Calculations on Bi3SbS3Te3 (space group R3m) (-1% uniaxial strain along [1-100]) with PBE+D3(BJ) yield a calculated band gap of 0.49 eV.
With GGA-PBEsol, we obtain for RhCoPd$_2$ (space group C2/m) a mean Pd-site bond distance (CN = 12) of 2.673 Å.
Calculations on Mn16HgAl12 (space group I-43m) with GGA-PBE yield a lattice parameter a of 9.420 Å.
Calculations on Cu5CdO6 (space group Cm) with GGA-PBEsol yield a ρ of 6.242 g/cm3, a mean nearest-neighbour distance of 1.930 Å, a lattice parameter a of 10.44 Å, a b-axis lattice constant of 3.824 Å, a c-axis length of 7.014 Å and a β (conventional cell) of 90.10 degrees.